Relaxed structures from a DFT study of interstitial C at the 1/2⟨110⟩ edge dislocation in Ag (Fm-3m)

They can include metastable forms and reference structures, such as a clean host or a free molecule. Learned potentials proposed many of the starting structures, and made any amorphous part.

The defect in the dipole's cell (Ag744C), relaxed in PBEsol with the first 496 atoms held:
745
Lattice="44.7243 0 0 0.0742 28.0606 2.4825 0 0 9.93" pbc="T T T"
Ag 2.851 1.278 0.74
Ag 17.828 1.309 0.727
Ag 5.831 1.37 0.713
Ag 8.823 1.406 0.7
Ag 11.834 1.407 0.698
Ag 14.84 1.382 0.706
Ag 21.371 8.113 0.733
Ag 41.619 1.02 0.801
Ag 23.794 1.052 0.793
Ag 44.594 1.149 0.772
Ag 20.813 1.187 0.76
Ag 2.205 8.219 0.763
Ag 18.615 8.267 0.823
Ag 4.942 8.344 0.886
Ag 15.89 8.344 0.969
Ag 7.666 8.354 1.034
Ag 10.408 8.318 1.119
Ag 13.159 8.323 1.093
Ag 7.291 3.689 1.427
Ag 10.323 3.689 1.405
Ag 13.361 3.683 1.412
Ag 16.388 3.652 1.448
Ag 22.384 3.413 1.539
Ag 1.283 3.509 1.516
Ag 19.396 3.549 1.497
Ag 4.277 3.631 1.471
Ag 28.517 10.221 1.529
Ag 36.99 10.206 1.524
Ag 39.812 10.262 1.542
Ag 25.353 3.294 1.567
Ag 40.073 3.27 1.574
Ag 43.03 3.377 1.551
Ag 25.702 10.288 1.553
Ag 22.903 10.407 1.585
Ag 42.62 10.367 1.566
Ag 0.684 10.513 1.605
Ag 20.121 10.562 1.635
Ag 3.462 10.659 1.667
Ag 6.243 10.733 1.748
Ag 17.342 10.686 1.708
Ag 0.55 17.631 1.697
Ag 3.353 17.748 1.724
Ag 20.268 17.665 1.696
Ag 6.171 17.817 1.743
Ag 14.646 17.824 1.748
Ag 17.464 17.769 1.726
Ag 9.02 10.729 1.817
Ag 11.79 10.718 1.832
Ag 14.562 10.723 1.789
Ag 8.997 17.844 1.758
Ag 11.822 17.844 1.761
Ag 8.808 5.973 2.09
Ag 11.844 5.965 2.076
Ag 14.892 5.957 2.115
Ag 17.975 5.896 2.209
Ag 5.738 5.956 2.161
Ag 41.464 5.625 2.344
Ag 23.972 5.651 2.331
Ag 44.409 5.737 2.311
Ag 21.005 5.773 2.288
Ag 2.676 5.865 2.253
Ag 29.819 5.511 2.363
Ag 32.726 5.492 2.366
Ag 35.631 5.503 2.367
Ag 38.542 5.545 2.361
Ag 26.904 5.562 2.354
Ag 24.356 12.707 2.422
Ag 41.173 12.672 2.41
Ag 43.964 12.809 2.443
Ag 7.437 27.154 2.445
Ag 10.408 27.176 2.444
Ag 13.383 27.163 2.445
Ag 21.567 12.853 2.458
Ag 2.026 12.96 2.481
Ag 18.78 12.996 2.5
Ag 4.818 13.067 2.527
Ag 43.249 26.849 2.509
Ag 22.306 26.885 2.501
Ag 1.503 26.981 2.479
Ag 19.326 27.015 2.471
Ag 4.472 27.089 2.455
Ag 16.354 27.112 2.452
Ag 7.614 13.105 2.576
Ag 10.404 13.104 2.605
Ag 13.193 13.098 2.594
Ag 15.985 13.076 2.55
Ag 1.839 20.052 2.575
Ag 4.688 20.14 2.578
Ag 18.983 20.08 2.573
Ag 7.549 20.188 2.581
Ag 10.413 20.203 2.584
Ag 13.275 20.193 2.583
Ag 16.134 20.155 2.579
Ag 1.36 1.215 3.238
Ag 4.34 1.331 3.207
Ag 19.32 1.252 3.226
Ag 7.325 1.394 3.187
Ag 10.328 1.41 3.181
Ag 13.339 1.399 3.183
Ag 16.335 1.353 3.197
Ag 31.307 7.837 3.17
Ag 34.17 7.833 3.171
Ag 25.595 7.933 3.179
Ag 28.447 7.867 3.174
Ag 37.033 7.854 3.174
Ag 39.893 7.911 3.177
Ag 22.768 8.042 3.195
Ag 42.737 8.008 3.181
Ag 0.821 8.142 3.21
Ag 22.304 1.118 3.26
Ag 43.105 1.082 3.269
Ag 19.987 8.192 3.252
Ag 3.578 8.291 3.299
Ag 0.601 15.26 3.319
Ag 20.211 15.298 3.324
Ag 17.251 8.322 3.375
Ag 6.304 8.363 3.445
Ag 3.395 15.386 3.351
Ag 17.415 15.407 3.36
Ag 6.198 15.457 3.383
Ag 9.004 15.478 3.409
Ag 11.808 15.476 3.415
Ag 14.612 15.46 3.395
Ag 0.195 22.325 3.434
Ag 3.134 22.431 3.405
Ag 20.63 22.358 3.43
Ag 6.052 22.502 3.391
Ag 8.961 22.537 3.387
Ag 11.866 22.54 3.388
Ag 14.774 22.515 3.392
Ag 17.692 22.455 3.404
Ag 14.527 8.338 3.522
Ag 9.034 8.334 3.572
Ag 11.785 8.315 3.603
Ag 5.781 3.67 3.93
Ag 8.806 3.692 3.894
Ag 11.843 3.686 3.887
Ag 14.876 3.675 3.91
Ag 23.871 3.349 4.037
Ag 41.549 3.32 4.047
Ag 44.516 3.442 4.017
Ag 20.892 3.481 4.002
Ag 2.778 3.575 3.977
Ag 17.894 3.609 3.955
Ag 27.108 10.249 4.022
Ag 38.402 10.228 4.015
Ag 24.3 10.341 4.05
Ag 41.218 10.309 4.035
Ag 26.83 3.249 4.058
Ag 38.599 3.23 4.064
Ag 44.016 10.436 4.065
Ag 21.511 10.482 4.09
Ag 2.073 10.59 4.115
Ag 18.733 10.634 4.151
Ag 4.852 10.708 4.189
Ag 15.952 10.715 4.233
Ag 21.663 17.594 4.159
Ag 43.88 17.557 4.16
Ag 1.949 17.695 4.195
Ag 18.868 17.723 4.195
Ag 4.76 17.789 4.216
Ag 7.584 17.835 4.234
Ag 10.41 17.846 4.244
Ag 13.234 17.837 4.239
Ag 16.056 17.802 4.22
Ag 1.575 24.684 4.197
Ag 19.252 24.716 4.192
Ag 4.529 24.784 4.176
Ag 7.472 24.844 4.168
Ag 16.298 24.805 4.175
Ag 10.412 24.866 4.168
Ag 13.353 24.854 4.169
Ag 7.633 10.738 4.27
Ag 10.406 10.721 4.314
Ag 13.175 10.72 4.3
Ag 16.433 5.937 4.64
Ag 7.278 5.972 4.6
Ag 10.327 5.968 4.559
Ag 13.363 5.963 4.571
Ag 19.499 5.839 4.736
Ag 4.199 5.92 4.693
Ag 28.363 5.532 4.842
Ag 31.273 5.498 4.847
Ag 34.178 5.494 4.849
Ag 37.086 5.52 4.848
Ag 25.441 5.602 4.827
Ag 40.001 5.581 4.837
Ag 22.495 5.708 4.795
Ag 42.932 5.678 4.812
Ag 1.173 5.801 4.769
Ag 42.57 12.736 4.909
Ag 22.96 12.776 4.922
Ag 0.633 12.886 4.944
Ag 2.988 27.04 4.948
Ag 5.954 27.127 4.931
Ag 14.869 27.143 4.93
Ag 17.839 27.069 4.942
Ag 8.922 27.17 4.926
Ag 11.896 27.174 4.927
Ag 20.174 12.93 4.96
Ag 3.421 13.022 4.986
Ag 17.383 13.045 5.007
Ag 6.216 13.094 5.035
Ag 20.397 20.026 5.048
Ag 44.739 26.916 4.976
Ag 20.815 26.952 4.968
Ag 9.01 13.107 5.078
Ag 11.798 13.101 5.087
Ag 14.588 13.092 5.058
Ag 0.425 19.994 5.052
Ag 3.261 20.101 5.06
Ag 17.561 20.123 5.059
Ag 6.118 20.168 5.062
Ag 8.981 20.199 5.065
Ag 11.844 20.201 5.067
Ag 14.705 20.178 5.064
Ag 44.594 1.149 5.736
Ag 20.813 1.187 5.725
Ag 2.851 1.278 5.705
Ag 17.828 1.309 5.692
Ag 5.831 1.37 5.678
Ag 8.823 1.406 5.665
Ag 11.834 1.407 5.663
Ag 14.84 1.382 5.671
Ag 29.877 7.848 5.654
Ag 32.739 7.832 5.652
Ag 35.602 7.84 5.655
Ag 27.019 7.895 5.659
Ag 38.464 7.878 5.658
Ag 24.177 7.982 5.667
Ag 41.318 7.954 5.66
Ag 21.371 8.113 5.698
Ag 44.147 8.07 5.673
Ag 2.206 8.219 5.728
Ag 41.619 1.02 5.766
Ag 23.794 1.052 5.758
Ag 18.615 8.267 5.788
Ag 21.605 15.224 5.789
Ag 43.932 15.184 5.784
Ag 1.997 15.329 5.818
Ag 4.796 15.429 5.849
Ag 18.814 15.36 5.824
Ag 4.942 8.344 5.851
Ag 15.89 8.344 5.934
Ag 16.013 15.44 5.86
Ag 7.601 15.472 5.88
Ag 10.407 15.479 5.898
Ag 13.21 15.471 5.89
Ag 1.668 22.382 5.9
Ag 19.157 22.411 5.897
Ag 4.594 22.471 5.879
Ag 7.507 22.523 5.871
Ag 10.414 22.542 5.87
Ag 13.32 22.531 5.872
Ag 16.231 22.489 5.879
Ag 7.666 8.354 5.999
Ag 10.408 8.318 6.084
Ag 13.159 8.323 6.058
Ag 4.277 3.631 6.436
Ag 7.291 3.689 6.392
Ag 10.324 3.689 6.37
Ag 13.361 3.683 6.378
Ag 16.388 3.652 6.413
Ag 25.353 3.294 6.532
Ag 40.073 3.27 6.54
Ag 22.384 3.413 6.504
Ag 43.03 3.377 6.516
Ag 1.283 3.509 6.481
Ag 19.396 3.549 6.462
Ag 28.517 10.221 6.494
Ag 36.99 10.206 6.489
Ag 25.702 10.289 6.518
Ag 39.812 10.262 6.507
Ag 42.62 10.367 6.531
Ag 22.903 10.407 6.55
Ag 0.684 10.512 6.57
Ag 20.121 10.562 6.6
Ag 3.462 10.659 6.632
Ag 8.942 24.859 6.65
Ag 6.243 10.733 6.713
Ag 17.343 10.687 6.673
Ag 0.55 17.631 6.662
Ag 3.353 17.748 6.689
Ag 20.268 17.665 6.661
Ag 6.171 17.817 6.708
Ag 8.997 17.844 6.723
Ag 11.822 17.844 6.725
Ag 14.646 17.824 6.713
Ag 17.464 17.769 6.691
Ag 0.092 24.622 6.695
Ag 3.054 24.738 6.667
Ag 20.736 24.657 6.689
Ag 6.001 24.819 6.653
Ag 14.825 24.834 6.654
Ag 17.773 24.765 6.664
Ag 11.883 24.864 6.651
Ag 9.02 10.73 6.781
Ag 11.79 10.718 6.797
Ag 14.563 10.723 6.754
Ag 11.843 5.965 7.041
Ag 5.738 5.956 7.126
Ag 8.807 5.973 7.055
Ag 14.893 5.957 7.08
Ag 2.676 5.865 7.218
Ag 17.974 5.896 7.174
Ag 29.819 5.511 7.328
Ag 32.726 5.492 7.331
Ag 35.631 5.503 7.332
Ag 38.542 5.546 7.326
Ag 26.904 5.562 7.319
Ag 41.464 5.625 7.309
Ag 23.972 5.651 7.296
Ag 44.409 5.737 7.276
Ag 21.005 5.773 7.252
Ag 24.356 12.707 7.386
Ag 41.173 12.673 7.375
Ag 43.964 12.809 7.408
Ag 21.567 12.853 7.423
Ag 2.026 12.96 7.446
Ag 1.503 26.981 7.444
Ag 19.326 27.015 7.436
Ag 4.472 27.089 7.42
Ag 16.354 27.112 7.416
Ag 7.437 27.154 7.41
Ag 10.408 27.176 7.409
Ag 13.383 27.163 7.411
Ag 18.78 12.996 7.465
Ag 4.818 13.067 7.492
Ag 7.614 13.105 7.541
Ag 15.985 13.076 7.515
Ag 1.839 20.052 7.54
Ag 4.688 20.14 7.543
Ag 18.983 20.08 7.538
Ag 7.549 20.188 7.546
Ag 10.413 20.203 7.549
Ag 13.275 20.193 7.548
Ag 16.134 20.155 7.544
Ag 43.249 26.849 7.474
Ag 22.306 26.885 7.466
Ag 10.404 13.104 7.57
Ag 13.192 13.098 7.559
Ag 10.327 1.41 8.146
Ag 13.339 1.398 8.148
Ag 31.307 7.837 8.135
Ag 34.17 7.833 8.136
Ag 25.595 7.933 8.144
Ag 28.447 7.867 8.139
Ag 37.033 7.854 8.139
Ag 39.893 7.911 8.141
Ag 42.737 8.008 8.146
Ag 22.304 1.118 8.225
Ag 43.105 1.082 8.234
Ag 1.36 1.215 8.203
Ag 4.34 1.331 8.172
Ag 19.32 1.252 8.191
Ag 7.325 1.394 8.152
Ag 16.335 1.353 8.162
Ag 22.768 8.043 8.16
Ag 0.821 8.142 8.175
Ag 19.987 8.192 8.217
Ag 3.578 8.291 8.264
Ag 17.251 8.322 8.34
Ag 0.601 15.26 8.284
Ag 20.211 15.298 8.289
Ag 3.395 15.386 8.316
Ag 17.414 15.407 8.325
Ag 6.198 15.457 8.348
Ag 6.304 8.363 8.41
Ag 9.004 15.478 8.374
Ag 11.808 15.476 8.38
Ag 14.612 15.46 8.36
Ag 0.196 22.325 8.399
Ag 3.134 22.43 8.37
Ag 20.63 22.358 8.395
Ag 6.052 22.502 8.356
Ag 8.961 22.537 8.352
Ag 11.866 22.54 8.353
Ag 14.774 22.515 8.357
Ag 17.692 22.455 8.369
Ag 9.034 8.333 8.537
Ag 14.527 8.338 8.487
Ag 11.785 8.315 8.568
Ag 2.778 3.575 8.942
Ag 17.894 3.609 8.92
Ag 5.782 3.67 8.895
Ag 8.805 3.692 8.86
Ag 11.843 3.686 8.852
Ag 14.877 3.675 8.874
Ag 26.83 3.249 9.023
Ag 38.599 3.23 9.029
Ag 23.871 3.349 9.002
Ag 41.55 3.319 9.012
Ag 44.516 3.442 8.982
Ag 20.893 3.481 8.967
Ag 27.108 10.249 8.987
Ag 38.402 10.228 8.98
Ag 24.3 10.341 9.015
Ag 41.218 10.309 9
Ag 44.016 10.436 9.03
Ag 21.51 10.483 9.055
Ag 2.073 10.59 9.08
Ag 18.732 10.634 9.116
Ag 21.663 17.594 9.123
Ag 43.88 17.557 9.124
Ag 4.529 24.783 9.141
Ag 7.472 24.844 9.133
Ag 16.298 24.805 9.14
Ag 10.413 24.866 9.133
Ag 13.353 24.854 9.134
Ag 4.852 10.708 9.154
Ag 7.633 10.737 9.235
Ag 15.952 10.715 9.198
Ag 1.949 17.695 9.159
Ag 18.868 17.723 9.159
Ag 4.761 17.789 9.18
Ag 7.584 17.835 9.198
Ag 10.41 17.847 9.208
Ag 13.234 17.837 9.203
Ag 16.056 17.802 9.184
Ag 1.575 24.684 9.162
Ag 19.252 24.716 9.157
Ag 10.405 10.721 9.279
Ag 13.175 10.721 9.265
Ag 10.328 5.968 9.524
Ag 13.363 5.963 9.535
Ag 16.434 5.937 9.606
Ag 7.278 5.973 9.566
Ag 1.173 5.801 9.734
Ag 19.5 5.839 9.701
Ag 4.199 5.92 9.658
Ag 28.363 5.532 9.807
Ag 31.273 5.498 9.812
Ag 34.178 5.494 9.814
Ag 37.086 5.52 9.813
Ag 25.441 5.602 9.792
Ag 40.001 5.581 9.802
Ag 22.495 5.708 9.76
Ag 42.932 5.678 9.777
Ag 42.57 12.736 9.874
Ag 22.961 12.776 9.887
Ag 0.633 12.886 9.909
Ag 20.174 12.93 9.925
Ag 44.739 26.916 9.94
Ag 2.988 27.04 9.912
Ag 20.815 26.952 9.932
Ag 5.954 27.127 9.895
Ag 14.869 27.143 9.894
Ag 17.839 27.069 9.906
Ag 8.921 27.17 9.89
Ag 11.896 27.174 9.892
Ag 3.421 13.022 9.951
Ag 17.383 13.045 9.972
Ag 6.216 13.094 10
Ag 9.01 13.106 10.043
Ag 14.588 13.092 10.023
Ag 0.425 19.994 10.016
Ag 20.397 20.026 10.012
Ag 3.261 20.101 10.024
Ag 17.561 20.123 10.023
Ag 6.118 20.168 10.026
Ag 8.981 20.199 10.029
Ag 11.844 20.201 10.031
Ag 14.705 20.178 10.028
Ag 11.798 13.101 10.052
Ag 29.877 7.848 10.619
Ag 32.739 7.832 10.617
Ag 35.602 7.84 10.62
Ag 27.019 7.895 10.624
Ag 38.464 7.878 10.623
Ag 24.177 7.982 10.632
Ag 41.318 7.954 10.625
Ag 44.147 8.07 10.638
Ag 43.932 15.184 10.748
Ag 21.605 15.224 10.753
Ag 1.997 15.329 10.782
Ag 4.796 15.429 10.813
Ag 16.014 15.439 10.824
Ag 18.814 15.36 10.788
Ag 7.601 15.472 10.844
Ag 4.595 22.471 10.843
Ag 7.507 22.523 10.835
Ag 10.414 22.542 10.834
Ag 13.32 22.531 10.836
Ag 16.231 22.489 10.843
Ag 10.406 15.479 10.862
Ag 13.21 15.471 10.854
Ag 1.668 22.382 10.864
Ag 19.158 22.411 10.861
Ag 3.054 24.739 11.631
Ag 6.002 24.819 11.617
Ag 14.825 24.834 11.618
Ag 17.773 24.765 11.628
Ag 8.943 24.859 11.614
Ag 11.883 24.864 11.615
Ag 0.092 24.622 11.659
Ag 20.736 24.657 11.653
Ag 29.744 0.879 0.819
Ag 32.712 0.854 0.819
Ag 35.679 0.868 0.821
Ag 38.655 0.932 0.821
Ag 26.765 0.953 0.816
Ag 31.34 10.187 1.515
Ag 34.165 10.182 1.514
Ag 28.308 3.215 1.579
Ag 31.25 3.173 1.584
Ag 34.186 3.168 1.585
Ag 37.124 3.2 1.583
Ag 39.715 17.345 1.584
Ag 25.829 17.374 1.586
Ag 23.053 17.515 1.652
Ag 42.492 17.478 1.653
Ag 30.013 19.676 2.232
Ag 32.774 19.658 2.214
Ag 35.536 19.668 2.229
Ag 32.762 12.544 2.344
Ag 38.256 19.679 2.35
Ag 27.154 12.609 2.386
Ag 29.958 12.562 2.357
Ag 35.566 12.552 2.353
Ag 38.373 12.587 2.379
Ag 27.294 19.7 2.353
Ag 24.567 19.809 2.485
Ag 40.983 19.775 2.485
Ag 31.278 26.624 2.548
Ag 34.286 26.618 2.55
Ag 40.278 26.735 2.541
Ag 25.281 26.764 2.536
Ag 43.749 19.924 2.555
Ag 21.799 19.959 2.552
Ag 28.258 26.684 2.561
Ag 37.305 26.668 2.565
Ag 28.582 14.943 3.194
Ag 31.375 14.922 3.162
Ag 34.161 14.918 3.16
Ag 36.954 14.928 3.19
Ag 25.786 15.013 3.242
Ag 39.75 14.984 3.237
Ag 28.257 0.907 3.298
Ag 31.228 0.86 3.302
Ag 34.197 0.855 3.303
Ag 37.165 0.891 3.301
Ag 25.28 0.997 3.289
Ag 40.137 0.971 3.296
Ag 22.998 15.145 3.287
Ag 42.54 15.107 3.282
Ag 23.596 22.232 3.478
Ag 41.953 22.198 3.484
Ag 26.623 22.121 3.561
Ag 38.926 22.096 3.566
Ag 29.679 22.074 3.665
Ag 32.776 22.064 3.674
Ag 35.873 22.063 3.669
Ag 32.772 17.314 3.934
Ag 29.928 10.201 4.004
Ag 32.752 10.185 3.996
Ag 35.578 10.192 4.001
Ag 27.22 17.329 4.027
Ag 30.001 17.301 3.961
Ag 35.542 17.292 3.957
Ag 38.324 17.307 4.023
Ag 29.779 3.19 4.063
Ag 32.718 3.167 4.065
Ag 35.656 3.18 4.066
Ag 24.442 17.438 4.104
Ag 41.102 17.405 4.103
Ag 22.22 24.592 4.225
Ag 43.332 24.557 4.232
Ag 31.25 24.342 4.308
Ag 34.308 24.336 4.308
Ag 28.198 24.382 4.318
Ag 37.359 24.364 4.322
Ag 40.351 24.433 4.274
Ag 25.203 24.463 4.269
Ag 31.393 19.706 4.669
Ag 34.156 19.701 4.666
Ag 31.36 12.556 4.83
Ag 34.163 12.551 4.828
Ag 36.969 12.566 4.847
Ag 28.654 19.68 4.761
Ag 36.896 19.665 4.758
Ag 25.753 12.649 4.885
Ag 28.556 12.582 4.853
Ag 39.775 12.621 4.876
Ag 25.934 19.739 4.908
Ag 39.616 19.711 4.906
Ag 23.189 19.886 5.008
Ag 42.359 19.85 5.01
Ag 29.776 26.639 5.035
Ag 32.782 26.614 5.037
Ag 35.788 26.627 5.037
Ag 26.772 26.713 5.033
Ag 38.79 26.691 5.038
Ag 23.793 26.821 5.003
Ag 41.764 26.787 5.01
Ag 32.768 14.931 5.636
Ag 29.979 14.934 5.656
Ag 35.557 14.924 5.652
Ag 38.355 14.944 5.694
Ag 27.182 14.966 5.699
Ag 41.147 15.039 5.742
Ag 24.391 15.073 5.747
Ag 26.769 0.946 5.778
Ag 29.741 0.881 5.783
Ag 32.712 0.856 5.784
Ag 35.682 0.87 5.785
Ag 38.65 0.925 5.782
Ag 22.106 22.297 5.933
Ag 43.443 22.261 5.938
Ag 40.446 22.138 6.002
Ag 25.103 22.169 5.997
Ag 28.157 22.084 6.088
Ag 31.242 22.072 6.132
Ag 34.311 22.066 6.131
Ag 37.392 22.066 6.093
Ag 31.384 17.304 6.429
Ag 34.16 17.298 6.428
Ag 28.307 3.216 6.544
Ag 31.249 3.176 6.546
Ag 34.187 3.172 6.548
Ag 37.126 3.202 6.548
Ag 31.339 10.19 6.479
Ag 34.165 10.185 6.478
Ag 28.605 17.301 6.468
Ag 36.939 17.286 6.465
Ag 39.715 17.344 6.548
Ag 25.829 17.373 6.551
Ag 23.053 17.515 6.616
Ag 42.492 17.478 6.616
Ag 23.711 24.524 6.728
Ag 41.842 24.49 6.734
Ag 32.78 24.342 6.801
Ag 35.826 24.341 6.794
Ag 26.704 24.408 6.775
Ag 29.731 24.352 6.792
Ag 38.852 24.384 6.779
Ag 32.775 19.709 7.113
Ag 30.015 19.69 7.165
Ag 35.536 19.681 7.163
Ag 32.762 12.55 7.305
Ag 29.958 12.564 7.319
Ag 35.567 12.554 7.315
Ag 38.373 12.585 7.343
Ag 27.294 19.695 7.318
Ag 38.257 19.673 7.315
Ag 27.153 12.607 7.351
Ag 24.566 19.807 7.449
Ag 40.984 19.774 7.448
Ag 43.75 19.924 7.519
Ag 21.798 19.959 7.516
Ag 31.276 26.625 7.521
Ag 34.288 26.62 7.521
Ag 28.275 26.668 7.516
Ag 37.288 26.651 7.518
Ag 40.273 26.73 7.506
Ag 25.286 26.758 7.501
Ag 31.372 14.916 8.125
Ag 34.165 14.912 8.124
Ag 28.578 14.941 8.157
Ag 36.959 14.926 8.153
Ag 25.784 15.009 8.207
Ag 39.754 14.98 8.202
Ag 42.541 15.106 8.247
Ag 28.254 0.912 8.265
Ag 31.228 0.867 8.264
Ag 34.196 0.862 8.265
Ag 37.168 0.897 8.269
Ag 25.282 0.995 8.252
Ag 40.134 0.968 8.258
Ag 22.997 15.146 8.252
Ag 23.598 22.231 8.443
Ag 41.951 22.197 8.449
Ag 26.625 22.116 8.525
Ag 38.922 22.091 8.53
Ag 29.668 22.075 8.574
Ag 32.777 22.116 8.566
Ag 35.88 22.063 8.578
Ag 29.987 17.294 8.92
Ag 32.773 17.276 8.896
Ag 35.557 17.285 8.918
Ag 29.779 3.191 9.03
Ag 32.718 3.169 9.032
Ag 35.655 3.182 9.033
Ag 29.927 10.2 8.967
Ag 32.752 10.183 8.958
Ag 35.579 10.19 8.964
Ag 27.211 17.324 8.993
Ag 38.334 17.301 8.99
Ag 24.438 17.437 9.07
Ag 41.107 17.403 9.068
Ag 40.348 24.431 9.238
Ag 25.207 24.46 9.233
Ag 22.221 24.592 9.189
Ag 43.332 24.557 9.195
Ag 28.21 24.376 9.27
Ag 31.227 24.355 9.288
Ag 34.331 24.35 9.29
Ag 37.346 24.359 9.273
Ag 31.35 19.639 9.593
Ag 34.202 19.64 9.593
Ag 28.639 19.683 9.729
Ag 36.913 19.667 9.725
Ag 31.359 12.545 9.793
Ag 34.165 12.54 9.792
Ag 28.555 12.579 9.817
Ag 36.97 12.564 9.811
Ag 39.774 12.623 9.842
Ag 25.754 12.65 9.851
Ag 25.926 19.739 9.873
Ag 39.625 19.71 9.871
Ag 23.186 19.886 9.974
Ag 42.363 19.85 9.976
Ag 29.767 26.649 10.005
Ag 32.782 26.616 10.002
Ag 35.797 26.639 10.007
Ag 26.778 26.709 9.994
Ag 38.783 26.685 9.998
Ag 23.795 26.819 9.966
Ag 41.762 26.786 9.973
C 32.774 21.026 10.441
Ag 29.977 14.923 10.621
Ag 32.768 14.904 10.602
Ag 35.56 14.914 10.618
Ag 38.353 14.948 10.66
Ag 27.183 14.97 10.665
Ag 41.146 15.038 10.708
Ag 24.391 15.072 10.713
Ag 22.106 22.297 10.897
Ag 43.444 22.261 10.903
Ag 28.143 22.095 11.05
Ag 40.446 22.14 10.968
Ag 25.102 22.171 10.963
Ag 31.083 22.119 11.138
Ag 34.465 22.117 11.143
Ag 37.404 22.076 11.054
Ag 28.608 17.306 11.436
Ag 31.382 17.28 11.387
Ag 34.16 17.276 11.385
Ag 36.935 17.291 11.434
Ag 26.692 24.418 11.739
Ag 38.863 24.393 11.743
Ag 23.708 24.525 11.692
Ag 41.845 24.492 11.698
Ag 32.777 24.329 11.767
Ag 29.682 24.383 11.784
Ag 35.875 24.373 11.786
